IGZO [P2/m], complex formed by a nitrogen-on-oxygen substitution and a tin-on-indium substitution (N_O–Sn_In), ordered cation arrangement, In site coordinated by 6 O (mean bond 2.19 Å), O site coordinated by 1 Ga + 3 In (mean bond 2.15 Å), magnetization 1 μB in the +1 charge state and 0 μB in the 0 charge state; HISS (remark: the pair isn't bound at some charges; such values missed their lab check); emission width at 0 K (electron capture at charge +1) 0.52 eV
hafnon (hafnium silicate), lanthanum-on-hafnium substitution (La_Hf), total magnetic moment 2 μB for q = +1 and 1 μB for q = 0; r²SCAN (remark: less sure for a partly filled level; one charge would lose its carrier to a band; depends on the cell's size; such values missed their lab check); emission width at 0 K (electron capture at charge +1) 0.41 eV
corundum (alumina), silicon-on-aluminum substitution (Si_Al), net spin moment: 1 μB for charge 0, 0 μB for charge -1, metastable defect configuration for charge 0; HISS (remark: it has rearranged away from the named sites; one charge is never the lowest (negative U); such values missed their lab check); emission width at 0 K (hole capture at charge -1) 0.89 eV
monoclinic hafnium oxide [P2₁/c], tungsten in an interstitial position (Wᵢ), total magnetic moment 0 μB for q = +6 and 1 μB for q = +5; DD-r2SCAN (remark: an unsure charge correction; such values missed their lab check); emission width at 0 K (electron capture at charge +6) 0.52 eV
β-gallium oxide [C2/m], complex formed by a sulfur-on-oxygen substitution and the gallium vacancy (S_O–V_Ga), 4 O around the Ga site (mean 1.84 Å) and 3 Ga around the O site (mean 1.87 Å), M = 0 μ_B for charge +1, 1 μ_B for charge 0; HSE (remark: one charge is never the lowest (negative U); the same atoms are lower as another defect; it has rearranged away from the named sites; the host also self-traps holes; such values missed their lab check); emission width at 0 K (hole capture at charge 0) 0.55 eV
rutile TiO2 [P42/mnm], Au on Ti's site, net spin 0 μB at charge +1 and 1 μB at charge 0; HISS (remark: one charge is never the lowest (negative U); depends on the cell's size; the host also self-traps holes; a lower state was found; such values missed their lab check); emission width at 0 K (hole capture at charge 0) 0.66 eV
rutile tin dioxide, zinc-on-tin substitution (Zn_Sn), total magnetic moment 2 μB for q = 0 and 1 μB for q = -1; DD-r2SCAN (remark: the same atoms are lower as another defect; such values missed their lab check); emission width at 0 K (electron capture at charge 0) 0.53 eV
rocksalt magnesium oxide, nickel-on-magnesium substitution (Ni_Mg), total magnetic moment 0 μB for q = +2 and 1 μB for q = +1; HISS (remark: a lower electronic state was found; such values missed their lab check); emission width at 0 K (electron capture at charge +2) 0.79 eV
zincblende zinc sulfide [F4̄3m], germanium-on-zinc substitution (Ge_Zn), total magnetic moment 1 μB for q = +1 and 0 μB for q = 0; r²SCAN (remark: such values missed their lab check); emission width at 0 K (electron capture at charge +1) 0.33 eV; emission width at 0 K (hole capture at charge 0) 0.28 eV
4H-silicon carbide [P6₃mc], aluminum-on-carbon substitution (Al_C), at the k site of the C sublattice, magnetization 1 μB (charge state +2) and 2 μB (charge state +1), metastable geometry in charge state +1; DD-r2SCAN (remark: the same atoms are lower as another defect; the spin is unsure; such values missed their lab check); emission width at 0 K (electron capture at charge +2) 0.36 eV
carbon [Fd3̄m], substitutional yttrium dopant (Y_C), total magnetic moment 1 μB for q = 0 and 0 μB for q = -1; DD-r2SCAN (remark: such values missed their lab check); emission width at 0 K (electron capture at charge 0) 0.22 eV; emission width at 0 K (hole capture at charge -1) 0.09 eV
HZO [Pc], complex formed by the oxygen vacancy and the oxygen vacancy (V_O–V_O), first O site with 2 Hf and 1 Zr neighbours (average 2.11 Å), second O site with 2 Hf and 2 Zr neighbours (average 2.19 Å), total moment 1 μB in the +3 charge state and 0 μB in the +2 state, +3 state in a metastable structure; DD-r2SCAN (remark: one charge is never the lowest (negative U); the pair isn't bound at some charges; such values missed their lab check); emission width at 0 K (electron capture at charge +3) 0.48 eV